DFT results

At the rev-vdW-DF2 level, Nb1 Re1 S2 Se2 (P3m1) shows an average volume per atom of 20 Å³/atom.
At the rev-vdW-DF2 level, O6 Si2 Sn1 (C2) (on the lattice of GeSi2O6) shows an electron effective mass m* of 0.51 m₀.